(101)-oriented alpha-cristobalite SiO2 with 4.9 Q3 Si-OH surface sites per nm², band of the Si-O stretch of OH bonded to Si (mixed with the motion of the slab's own bonds; the lower in wavenumber of 2 such; one mode per cell) at the reacting site after the step O-H* + Hf(MeCp)2Me(OMe) → O-Hf(MeCp)2(OMe)* + CH4, cell area 1.6 nm² | r2SCAN+rVV10 (remark: the product may have lower forms) | avg. bond length (stretching bonds) 1.621 Å | longitudinal Cartesian force constant between the bonded atoms 27.1 eV/Å² | proportion of the band due to the named motion 70 %